- zinc-blende GaAs in F-43m, Si migration by the vacancy mechanism, path: the lowest for long-range travel, on Ga's site, paired with a vacancy of Ga, charge -2: r2SCAN (remark: this method missed its lab check) migration barrier at a hydrostatic volumetric strain of -1.5% 2.446 eV, migration barrier at a hydrostatic volumetric strain of +1.5% 2.457 eV, diffusion barrier with -2% equibiaxial strain applied in the (001) plane (most favourable orientation) 2.238 eV, diffusion barrier with +2% equibiaxial strain applied in the (001) plane (most favourable orientation) 2.335 eV, activation energy for migration in the most favorable orientation, uniaxially stressed along [110] to -1% strain 2.397 eV, activation energy for migration in the most favorable orientation, uniaxially stressed along [110] to +1% strain 2.434 eV
- shorted PbTiO₃-based FeCAP (P4mm phase, (001) orientation) with Pt(001) electrodes, 25 cation planes thick, ending in PbO, fcc Pt strained to fit the film, abrupt single-domain model: LDA on r²SCAN+rVV10 geometries (remark: not checked against measurements) out-of-plane electric field in the film (negative when opposite to the polarization) -0.7 MV/cm
- (102) boundary between rutile TiO₂ grains tilted symmetrically about [010]: HSE06 (remark: not checked against measurements; may depend on the cell's size) work of separation, W_sep 1.59 J/m^2
- gas-phase reaction NbCl₅ + HI → NbCl₄I + HCl: ωB97X-D3(BJ) reaction entropy change ΔS at 298 K and a pressure of 1 bar 7.2 J/(mol K), change in zero-point energy on reaction 1.8 kJ mol⁻¹
- free pair of neutral indium and antimony atoms, lowest-energy electronic solution found, vs. two non-interacting atoms: scalar-relativistic ωB97M-V (remark: not checked against measurements) two-body interaction energy at 0.35 Å separation 9277.1 eV, two-body interaction energy at 0.4 Å separation 6456.2 eV, two-body interaction energy at 0.45 Å separation 4694.7 eV, two-body interaction energy at 0.5 Å separation 3494.6 eV, two-body interaction energy at 0.6 Å separation 1987.1 eV, two-body interaction energy at 0.7 Å separation 1154.9 eV
- reaction Cu(CH3N(CH3)CH2CH(CH2)O)(dmap)* → Cu(dmap)* + CH3N(CH3)CH2CH(CH2)O* on Al-terminated θ-CuAl2(001), dmap: 1-dimethylamino-2-propoxide: rev-vdW-DF2 (remark: this method puts whole depositions too far uphill; a bond is so stretched that an adsorbate may be little more than its pieces; the surface itself rearranges) reaction energy relative to isolated adsorbed species, without coadsorbate interactions -1.34 eV
- bare MgO(100), Si atom (in C3H9Si; bonded to 3 C, and to O of the surface) of the adsorbed product of the step SiMe3(NMe2) → SiMe3* + NMe2*, coverage 0.71 per nm²: r²SCAN on r²SCAN+rVV10 geometries (remark: the product may have lower forms) ground-state Bader charge of Si 2.87 e, QTAIM charge of Si in the presence of the core hole, including the hole's charge 2.08 e, ΔN_Bader of the adsorbate (core-hole state minus ground state, overestimates charge transfer) 0.27
- Si, N at a substitutional site adjacent to Ge at a substitutional site, charge state +1: r2SCAN (remark: such values missed their lab check; one k-point can split like atoms by about 0.3 eV; the frozen core may make Si's shifts 10 to 20% too large) mean initial-state Si 2p binding energy shift of 3 atoms at 2.6 Å from the defect centre, relative to the pristine crystal 1.38 eV, mean initial-state Si 2p binding energy shift of 3 atoms at 3.1 Å from the defect centre, relative to the pristine crystal 0.45 eV, mean initial-state Si 2p binding energy shift of 5 atoms at 3.9 Å from the defect centre, relative to the pristine crystal 0.38 eV, mean initial-state Si 2p binding energy shift of 2 atoms at 4.6 Å from the defect centre, relative to the pristine crystal 0.30 eV, Si 2p XPS binding energy shift from the pristine host (initial-state approximation, one atom 4.7 Å away from the defect center) 0.30 eV
- gaseous GaH(OEt)⁻, anion of: ethoxohydridogallium: ωB97M-V//ωB97X-D3(BJ) multiplicity of the most stable spin state 1
- the reaction CH3CH2OH* + O* → CH3CH2O* + OH* on Mo(110): RPBE//rev-vdW-DF2 (remark: not checked against measurements) reaction energy relative to isolated adsorbed species, without coadsorbate interactions -0.30 eV
- Ti(NH₂)(HF)* formation from Ti(NH₃)F* on N/Ti-terminated TiN(100): harmonic transition-state theory on rev-vdW-DF2 (remark: this method missed its lab check on barriers; only an estimate, as no saddle converged; a reactant or product has no intact minimum) log10 k_fwd (s⁻¹) at 200 °C -4.3, log10 k_fwd (s⁻¹) at 300 °C -1.1, log10 k_fwd (s⁻¹) at 400 °C 1.1
- bare Au(111) substrate, ordered monolayer of the thiol C18H38S (R-SH → RS* + ½ H2, R = octadecyl): BEEF-vdW on rev-vdW-DF2 geometries (remark: this kind of calculation missed its lab check; without the metal adatoms that real thiolates bind; without the herringbone reconstruction) grafting density σ with minimum energy per molecule (σ = 3.92, 4.58 or 5.49) 4.58 molecules/nm²
- amorphous InGaZnO4, O atom (bonded to 1 In and 3 Zn; 3.05 Å from the defect) at interstitial H (charge -1; as H on metal; nearest metals Zn at 1.7 Å, Zn at 1.7 Å, Ga at 2.2 Å, In at 2.8 Å and In at 3.0 Å): HSE06 on r²SCAN geometries (remark: such values missed their lab check; a learned potential made the glass; usually not the lowest form at this charge) ¹⁷O quadrupolar coupling constant C_Q -2.02 MHz
- adjacent Se vacancies on opposite sides of the layer in free-standing monolayer 1T-SnSe₂: r²SCAN+rVV10 (remark: depends on the cell's size; not checked against measurements) E_f(q = 0), referenced to bulk Se 2.17 eV, formation energy of the neutral defect under Sn-rich conditions 1.06 eV, formation energy of the neutral defect under Se-rich conditions 2.17 eV
- splitting of a free, rearranged ZrH₃Cl⁺ ion into neutral ZrH₃ and a singly charged chlorine cation: ωB97M-V//ωB97X-D3(BJ) (remark: not checked against measurements) reaction energy for dissociation at 0 K 9.97 eV
- clean ruthenium (0001) surface, HfCl4 adsorbed on a full inhibitor layer of butanoic acid (bound by nPrCOOH → C4H7O2* + ½ H2; 6.3 per nm²), less one molecule per cell,, A = 1.57 nm², P = 10 Pa: transition-state theory on rev-vdW-DF2//r²SCAN+rVV10 (remark: not checked against measurements; with estimated vibrations) log10 of the fractional coverage of physisorbed or chemisorbed intact molecules in equilibrium with the gas at 250 °C, not counting reactions -10.6